Computed values

unmodified TiN (100) surface, ordered monolayer of the carboxylic acid C12H25NO2 (R-COOH → RCOO* + ½ H2, R = 11-aminoundecyl), 4.48 molecules per nm², 2 per cell; BEEF-vdW on rev-vdW-DF2 geometries (remark: this kind of calculation missed its lab check; such changes were mostly too negative); ΔΦ: -0.56 eV
AlAs (F-43m) at a substitutional Be doping level of 3.4×10²⁰ cm⁻³ (Al-site dopant fraction x = 1.56%), periodic array of neutral dopants, at the undoped r2SCAN lattice, no spin-orbit coupling; r2SCAN (remark: the same calculation in HSE06 missed its lab check); calculated band-gap change ΔE_g for jellium hole doping of the pure host to the same carrier concentration: 0.012 eV; optical effective mass of the undoped host with the same number of holes in a jellium background: 0.540 m₀; unscreened plasma energy of the pristine host with as many holes and a uniform compensating background charge: 0.934 eV
rutile GeO2 [P42/mnm], W on Ge's site, net spin 1 μB at charge +1 and 2 μB at charge 0; r2SCAN (remark: one charge would lose its carrier to a band; such energies were too low in their lab check); vertical defect-to-conduction-band transition energy, initial charge 0: 0.68 eV; vertical emission energy for radiative hole capture at charge state 0: 1.83 eV
GB diffusion of Li in the Σ5 (310)[001] symmetric tilt GB of fcc Rh; RPBE (remark: the same calculation in r2SCAN missed its lab check; may depend on the cell's width); diffusion activation energy along [001], including any defect formation: 1.85 eV; diffusion activation energy along [1-30], including any defect formation: 1.40 eV; activation energy in the easiest direction minus the bulk value: -1.82 eV; activation energy in the easiest direction minus the bulk value, plus the segregation energy: -2.14 eV
amorphous multicomponent oxide with In, Ga and Zn cations in a mole ratio of 2:1:1, O atom (bonded to 1 In and 2 Ga; 2.80 Å from the defect) at an O vacancy holding one H (charge -1; as H on metal; the missing O was bonded to 1 In and 2 Ga; nearest metals Ga at 1.9 Å, Ga at 2.0 Å, In at 2.3 Å, In at 3.0 Å and Zn at 3.5 Å); HSE06 on r2SCAN geometries (remark: such values missed their lab check; a learned potential made the glass; it may ionize in a larger cell; metals trap two of the electrons, and in HSE06 such forms are almost never as stable as charge +1); NQCC C_Q for ¹⁷O: -3.99 MHz
amorphous multicomponent oxide with In, Ga and Zn cations in a mole ratio of 10:1:1, O atom (bonded to 2 In and 1 Zn; to 3 In and 1 Zn without the defect; 3.02 Å from the defect) at interstitial H (charge -1; as a hydroxyl; nearest metals In at 2.6 Å, In at 2.6 Å, In at 2.7 Å, In at 2.8 Å and In at 3.1 Å); HSE06 on r2SCAN geometries (remark: such values missed their lab check; a learned potential made the glass; it may ionize in a larger cell; metals trap two of the electrons, and in HSE06 such forms are almost never as stable as charge +1); NQCC C_Q for ¹⁷O: 5.59 MHz
Ni(CO)4* → Ni(CO)3* + CO* on the (111) face of NiSi, Ni/Si-terminated, with 2.6 N(CH3)2 nm⁻² preadsorbed, 1.16 nm² cell; harmonic transition-state theory on RPBE//rev-vdW-DF2 (remark: the layer rearranges into a higher form than its reference, and a lower one may exist; any barrier to entering the layer is left out; may be too fast, as any rise to the separated fragments isn't counted); log10(s_r) at 300 °C, with s_r the reactive sticking coefficient without blocking by the layer: -24.7
bare hexagonal La2O3(0001), Cl atom (bonded to 3 La of the surface) of reacted Si2Cl6 (split into Cl4Si2 (on La and O) and 2 × Cl (on La)), coverage 0.83 per nm²; PBEsol ΔSCF on r2SCAN+rVV10 geometries (remark: not checked against measurements; other products may be lower; a little less sure, as it converged slowly); Cl 2p3/2 binding energy shift relative to Cl bonded to Si in gas-phase Si2Cl6: -3.95 eV
clean (0001)-oriented α-Al2O3 surface, P atom (bonded to 3 Cl, and to Al of the surface) of intact adsorbed PCl3, coverage 0.73 per nm²; HSE06 ΔSCF on r2SCAN+rVV10 geometries (remark: not checked against measurements; at best metastable, as a reacted form is lower; less sure, as electrons probably drifted into a level that the hole pulls down); P 2p3/2 XPS peak shift in binding energy, referenced to P with 3 bonded Cl neighbours in PCl3 vapour: -0.23 eV
O_i point defect near the interface of a-HfO2 on a-InGaZn4O7, 0.5 Å into the amorphous InGaZn4O7 from interface 1, bonded to 2 O at charge +2, bonded to 2 Hf + 1 Zn at charge -2; HSE06 (remark: one site in one model; includes a wider rearrangement of the stack; the defect moves or rebonds away from this site; this method missed its lab check; includes rebonding); 1D configuration coordinate offset ΔQ, charge states 0/-2: 9.3 amu^½ Å
baddeleyite-type HfO2, complex of a Cu interstitial defect and a N substitutional on O, charge +2, on the O site with 3 Hf at 2.04 to 2.14 Å; r2SCAN; mean Bader charge on 2 O atoms at 2.1 Å from the defect centre: -1.19 e; Hf Bader charge (one atom, 2.2 Å from the defect center): 2.58 e; Hf Bader charge (one atom, 2.4 Å from the defect center): 2.64 e; Hf Bader charge (one atom, 2.6 Å from the defect center): 2.63 e; mean Bader charge on 2 O atoms at 2.7 Å from the defect centre: -1.35 e; O Bader charge (one atom, 2.8 Å from the defect center): -1.24 e
an adlayer of AlF on Al-terminated NiAl(100), 1.0 nm² cell; optB88-vdW//rev-vdW-DF2 (remark: not checked against measurements); E_ads per adsorbate at 1.0 nm⁻² (average, negative = bound): -2.43 eV; E_ads per adsorbate at 4.0 nm⁻² (average, negative = bound): -2.16 eV; E_ads per adsorbate at 8.0 nm⁻² (average, negative = bound): -2.20 eV; E_ads per adsorbate at 10.0 nm⁻² (average, negative = bound): -2.16 eV; E_ads per adsorbate at 11.0 nm⁻² (average, negative = bound): -2.10 eV; E_ads per adsorbate at 12.1 nm⁻² (average, negative = bound): -1.93 eV
2H-MoS2, complex of a H interstitial defect and a Ta substitutional on Mo, 2H polytype, at the measured lattice, charge 0; r2SCAN (remark: such values missed their lab check, which had only other elements); initial-state S 2p BE shift vs. the perfect crystal (avg. of 4 atoms, 2.3 Å from defect center): -0.17 eV; initial-state Mo 3d BE shift vs. the perfect crystal (avg. of 2 atoms, 2.4 Å from defect center): 0.31 eV; average initial-state S 2p core-level shift (CLS, binding-energy scale) from pristine bulk for 2 atoms in the shell 3.2 Å from the defect center, lower in value of the shell's 2 environments: -0.28 eV; S 2p BE(defective) − BE(pristine), initial state only, 2-atom mean for the higher-valued of 2 kinds of site at 3.2 Å from the defect centre: 0.15 eV; initial-state Mo 3d BE shift vs. the perfect crystal (avg. of 2 atoms, 3.3 Å from defect center): -0.08 eV; initial-state Mo 3d BE shift vs. the perfect crystal (avg. of 2 atoms, 4.0 Å from defect center): -0.14 eV
*HCOOH → *CHOH + *O on PF3*-precovered Mo(110), 3.6 PF3* nm⁻², 1.12 nm² cell; RPBE//rev-vdW-DF2 (remark: any barrier to entering the layer is left out); TS energy vs. gas-phase reactant: -0.38 eV
WOF4(ads) → WOF3(ads) + F(ads) on WSi2(112) (tetragonal, Si termination, O precoverage 12.1 nm⁻²), 1.24 nm² cell; RPBE//rev-vdW-DF2 (remark: the surface itself rearranges; an adsorbed state may be short-lived; it may split as it lands; the barrier may be too high, as the path starts above the reactants' lowest state; the layer rearranges into a higher form than its reference, and a lower one may exist; may include a further rebuilding of the surface; DFT didn't follow the whole path; an earlier saddle may be higher; the reactant is unbound in this method, so this means little); reaction barrier measured from the adsorbed reactant: 0.89 eV
diamond cubic Si [Fd-3m], Mg on Si's site, charge -2; PBEsol (partly with r2SCAN force constants) + T-matrix (remark: not checked against measurements); lowest-lying phonon scattering resonance frequency, phase-shift derived, sharp or broad: 2.4 THz
(Be, Ti)-codoped w-AlN with Be on 8.33% and Ti on 8.33% of cation sites, stress-free, one quasi-random Al40Be4Ti4N48 cell, uniform polarization reversal through the layered hexagonal structure; r2SCAN+rVV10; volume per cation at the transition state: 19.41 Å3; lattice parameter ratio c/a of the transition-state structure: 1.284; calculated energy gap (at the transition state): 1.47 eV
rutile TiO2 [P42/mnm], Au on Ti's site, net spin 1 μB at charge 0 and 0 μB at charge -1, in a metastable form at charge 0 and -1; r2SCAN (remark: one charge is never the lowest (negative U); depends on the cell's size; the host also self-traps holes; a lower state was found; from an extrapolated curve; such barriers missed their lab check, and real ones can be far lower); classical activation energy for hole capture at charge -1, from the CC diagram: 0.00 eV
amorphous In-Ga-Zn oxide (In:Ga:Zn = 2:1:3), In atom (neighbours O at 2.11, 2.20, 2.20, 2.26, 2.31 and 2.34 Å; nearest metal Zn at 3.20 Å; 4.17 Å from the defect) at an O vacancy with one H 2.9 Å away (charge 0; as H on metal; the missing O was bonded to 3 In; the metals nearest to the vacant site are In at 2.1 Å, In at 2.5 Å, In at 2.6 Å, Ga at 2.7 Å and Ga at 3.1 Å); LAK on r2SCAN geometries (remark: not checked against measurements; a learned potential made the glass; the structure isn't a minimum in HSE06; it may ionize in a larger cell; the isotropic part lacks core polarization; this form is never the stable one in HSE06); Fermi contact term for ¹¹⁵In: 144 MHz; ¹¹⁵In hyperfine coupling tensor principal component (smallest in magnitude): 141 MHz; principal value of A(¹¹⁵In) with the second-largest magnitude: 141 MHz; principal value of A(¹¹⁵In) with the largest magnitude: 149 MHz
one hafnium atom on free-standing monolayer 1H-WSe2 with oxygen in place of one selenium of the upper face; r2SCAN+rVV10 (remark: this method missed its lab check; the top is a crossing of two electronic states; the highest hop lies on one face, not in the crossing); transition-state energy for penetration relative to the free atom: -1.48 eV; energy change on moving one Hf atom from the bulk to the transition state for crossing the sheet: 5.20 eV; transition-state energy for passing through the sheet, relative to an adatom on the pristine sheet: 0.29 eV
B3 AlP, Nb substitutional on Al; HSE06; minimum Nb–P interatomic distance in charge state +2: 2.40 angstrom; Nb off-site displacement, q = +2: 0.09 angstrom; minimum Nb–P interatomic distance in charge state +1: 2.42 angstrom; Nb off-site displacement, q = +1: 0.08 angstrom; minimum Nb–P interatomic distance in charge state 0: 2.44 angstrom; Nb off-site displacement, q = 0: 0.05 angstrom
amorphous Si3N4 with 4.3 F and 4.3 NH per nm², etch step (*N)3SiF + H(g) → (*N)2SiHF + *N• (H• breaking the Si-N back bond, from the Si side), at a site with one Si that starts bonded to F at 1.58, N at 1.73, N at 1.77 and N at 1.80 Å, whose 1.80 Å bond breaks, 1.16 nm² cell; transition-state theory on HSE06-D3(BJ)//r2SCAN+rVV10 (remark: this method missed its lab check on barriers; a lower path may exist; its edge-sharing tetrahedra may be unusually reactive; one patch of a glass that a learned potential made; one site of one small amorphous model; semilocal DFT tends to lower or remove radicals' barriers; the surface is metastable, as it has a lower form); log base 10 of the number of barrier crossings per second per open site from the gas at 25 °C and 1 Torr: -5.5; log base 10 of the number of barrier crossings per second per open site from the gas at 250 °C and 1 Torr: -1.0; log base 10 of the number of barrier crossings per second per open site from the gas at 600 °C and 1 Torr: 1.3
amorphous Al2O3 on amorphous InGaZnO4, O atom (bonded to 4 Al at 1.84 to 2.15 Å; 2.8 Å from the defect's centre; 3.2 Å into the amorphous Al2O3 from the interface) at In on Al's site (charge 0; 1.4 Å into the amorphous Al2O3 from the interface) in a stack; HSE06 ΔSCF (remark: atoms' shifts narrowly missed their lab check; one small model of the interface; includes a wider rearrangement of the stack; atoms move off their sites); E_B − ⟨E_B⟩ for O 1s (average taken inside the amorphous Al2O3 without the defect): 0.59 eV
amorphous InGaO_x (In/Ga = 3/1), O atom (bonded to 1 In and 2 Ga; to 2 In and 2 Ga without the defect; 3.65 Å from the defect) at an O vacancy holding two H (charge +2; as one H on metal and a hydroxyl; the missing O was bonded to 3 In and 1 Ga; nearest metals Ga at 2.0 Å, In at 2.1 Å, In at 2.2 Å, In at 2.4 Å and In at 3.6 Å); r2SCAN (remark: not checked against measurements; a learned potential made the glass; without the cell's charged background, about 0.2 eV higher per unit of positive charge; with the core hole its sign may differ); initial-state contribution to the O 1s binding energy shift from the average over O atoms in the defect-free film: 0.13 eV; O 1s binding energy shift in the initial-state approximation, relative to the same atom without the defect: 0.23 eV
calcium interstitial in amorphous SiOCN with 11% hydrogen, charge 0, mean over cells' lowest sites; r2SCAN+rVV10 on r2SCAN geometries (remark: not checked against measurements; the glass is a bond-switching model); solution energy relative to bulk Ca: -1.87 eV; E_sol vs. isolated Ca atom: -4.11 eV
a shorted capacitor of wurtzite Al0.67Sc0.33N (0001) between Mo(110) electrodes, 8 cation planes thick, ordered alloy with zigzag chains of the rarer cation, bcc Mo strained to fit the film, abrupt single-domain model, with Al in place of the metal of the electrode's first plane at its top interface, polarized toward the top interface, planes counted from the interface that the polarization points away from; r2SCAN+rVV10 (remark: not checked against measurements; an electrode reconstructed); mean Bader charge per cation in cation plane 7: 2.22 e; mean Bader charge per cation in cation plane 8: 2.05 e
ZnO, As substitutional on O, net spin 0 μB at charge +5 and 1 μB at charge +4, in a metastable form at charge +5; HSE06 (remark: it has rearranged away from the named sites; one charge is never the lowest (negative U); the same atoms are lower as another defect; an unsure charge correction; such values missed their lab check); lattice relaxation energy in charge state +5, starting from the relaxed structure of charge state +4: 2.32 eV
transition state for the gas-phase ligand-exchange reaction Si(CH2CH3)(CH3)3 + Zn(C2H5)2 → Si(CH2CH3)2(CH3)2 + Zn(C2H5)(CH3), singlet path; ωB97X-D3(BJ); breaking Si–C bond length: 2.33 angstrom; Si–C Mayer BO (bond being broken): 0.44; breaking Zn–C bond length: 2.15 angstrom; Zn–C Mayer BO (bond being broken): 0.45; incipient Si–C bond distance: 2.31 angstrom; Mayer bond order of the forming Si-C bond: 0.47
cubic Y2O3 [Ia-3], Sc on Y's site, charge +1, spin 1/2, on the Y site with 6 O at a mean 2.28 Å, about C1 symmetry, nucleus: Y with 6 O at 2.16 to 2.64 Å, 2.64 Å from the atom with the most spin; HSE06 (remark: the isotropic part lacks core polarization); ⁸⁹Y hyperfine A-tensor eigenvalue of smallest magnitude: 5.62 MHz; yttrium-89 principal hyperfine coupling of intermediate magnitude: 10.8 MHz; largest-magnitude principal component of A(⁸⁹Y): 10.9 MHz
gaseous LaCl3(NMe3), name: trichloro(trimethylamine)lanthanum; PBE0-D3(BJ)//ωB97X-D3(BJ) (remark: not checked against measurements); ionisation energy (vertical): 9.93 eV; AIE (cation is a loosely bound fragment complex): 8.34 eV; adiabatic electron affinity (AEA): 0.56 eV; VDE of the anion: 1.21 eV
Mo3Si(110) slab with one Ir atom substituted at the Mo site 1.5 Å below its Si-terminated surface; r2SCAN+rVV10 on rescaled rev-vdW-DF2 geometries (remark: the same calculation in rev-vdW-DF2 missed its lab check on pure metals); substitution energy of Ir for Mo relative to bulk Ir and bulk Mo: 0.41 eV; segregation energy relative to the equivalent site 4.1 Å below the surface (negative if this site is favored): -0.33 eV
amorphous multicomponent oxide with In, Ga and Zn cations in a mole ratio of 2:3:1, O atom (bonded to 2 In and 1 Ga; 3.11 Å from the defect) at an O vacancy (charge +2; the missing O was bonded to 2 In and 2 Ga; nearest metals Ga at 2.1 Å, In at 2.3 Å, Ga at 2.4 Å, In at 2.7 Å and Ga at 3.3 Å); HSE06 on r2SCAN geometries (remark: such values missed their lab check; a learned potential made the glass); NQCC C_Q for ¹⁷O: -4.60 MHz